Within LAK, Ti substituting for Ta in AlB2-type TaB2 (space group P6/mmm) (1 in 8) is found to have a density of states within about 0.4 eV of the Fermi level of 0.290 states/eV per atom.
The (010) surface of In2MnNiO6 (space group P21/c) (5.3 Å film) was studied in PBEsol (remark: doubtful: two programs disagree under PBEsol), where its net moment equals 0.50 μB per atom.
Within optPBE-vdW, Cs2KRbSe6 (space group Cm) is found to have a volume of 36.2 Å³ per atom.
Within PBEsol, the (100) surface of La2WO6 (space group Pmn21) (11.0 Å film) is found to have an ionization potential of 7.02 eV.
Within r²SCAN+D3(BJ), Cd_Bi in BiSb5Te9 (space group P3m1) (substitution level 1/4) is found to have a lattice constant a of 4.283 Å, a lattice constant c of 30.82 Å, a mean distance from the doped site to its 6 nearest neighbours of 3.058 Å and a change in volume per atom of -1.394 %.
Within r²SCAN+D3(BJ), the (110) facet of LiScPdSn (space group F-43m) (4.6 Å thick) is found to have a surface energy of 1.43 J/m².
Pt_Cu (4-fold site) in Ba2MgCu3Sb4 (space group C222) (substitution level 1/9) was studied in PBEsol, where its density of states within about 0.4 eV of the Fermi level equals 0.240 states/eV per atom.
V_Na^{0} in ordered Cs0.5Na0.5C (space group Pbcm) (supercell of 32 atoms) was studied in PBEsol, where its net spin moment of the cell equals 1 μB and its largest spin moment on one atom equals 0.037 μB.
Within r2SCAN, V_Mg^{0} in MgZrPd (space group P31m) (supercell of 27 atoms) is found to have a density of states within about 0.4 eV of the Fermi level of 0.735 states/eV per atom.
NbWS2Se2 (space group P3m1) was studied in HSEsol, where its density of states within about 0.4 eV of the Fermi level equals 0.311 states/eV per atom.
Within r2SCAN, Cu substituting for Zn (6-fold site) in Zn2VO4 (space group Imma) (1 in 8) (remark: doubtful) is found to have a lattice constant a of 5.859 Å, a lattice constant b of 5.887 Å, a lattice constant c of 8.548 Å, a mean distance from the doped site to its 6 nearest neighbours of 2.088 Å and a change in volume per atom of -0.256 %.
Sb4S2SeTe3 (space group Cm) was studied in LDA (remark: doubtful: it includes the strain energy of another functional's geometry), where its energy of formation equals -0.18 eV per atom.